According to r2SCAN, averaged at 300 K, ZrGeTe3Se (space group P21/m) has a mean hole mass of 0.56 mₑ.
According to a calculation of effective masses (r2SCAN on HSE06's structure, without spin-orbit coupling), spinel CdAl2O4 (space group Fd-3m) has a mean hole mass of 1.53 mₑ, a density-of-states mass of the electrons of 0.34 mₑ, an electron mass in the lightest direction of 0.35 mₑ, an electron mass in the heaviest direction of 0.35 mₑ, an electrons' distance to the next band at their edge of 4.28 eV and a density-of-states mass of the holes of 7.73 mₑ.
According to r2SCAN+rVV10, averaged at 300 K, Sn2OS (space group P4/nmm) has a mean hole mass of 0.93 mₑ.
At the r2SCAN+rVV10, averaged at 300 K level, Sr3SnS4 (space group R3m, no. 160) shows a mean hole mass of 0.22 mₑ.
According to r2SCAN, averaged at 300 K, double perovskite Pb2MgTeO6 (space group R-3, no. 148) has a mean hole mass of 1.44 mₑ.
According to r2SCAN+D4, averaged at 300 K, Mo2BTeSe4 (space group P3m1, no. 156) has a mean hole mass of 1.20 mₑ.
According to a calculation of effective masses (r2SCAN on HSE06+D3's structure, without spin-orbit coupling), Ge2SbSeBr2 (space group P-3m1, no. 164) has a mean hole mass of 0.37 mₑ, a density-of-states mass of the electrons of 0.27 mₑ, an electron mass in the lightest direction of 0.22 mₑ, an electron mass in the heaviest direction of 0.68 mₑ, an electrons' distance to the next band at their edge of 0.27 eV and a density-of-states mass of the holes of 0.92 mₑ.
At the a calculation of effective masses (r2SCAN on HSE06+D3's structure, without spin-orbit coupling) level, In7Zr2Se6Cl9 (space group P-6, no. 174) shows a mean hole mass of 7.51 mₑ, a density-of-states mass of the electrons of 0.82 mₑ, an electron mass in the lightest direction of 1.00 mₑ, an electron mass in the heaviest direction of 2.07 mₑ, an electrons' distance to the next band at their edge of 0.30 eV and a density-of-states mass of the holes of 9.55 mₑ.
According to r2SCAN, averaged at 300 K, SnI2 (space group Pmmn) has a mean hole mass of 0.45 mₑ.
According to r2SCAN, averaged at 300 K, Li3SnSb3Te7 (space group R3, no. 146) has a mean hole mass of 0.27 mₑ.
According to r2SCAN+rVV10, averaged at 300 K, HgScAsI2 (space group P3m1) has a mean hole mass of 1.38 mₑ.
At the r2SCAN+rVV10, averaged at 300 K level, AgGaTeSe (space group Pna21, no. 33) shows a mean hole mass of 0.86 mₑ.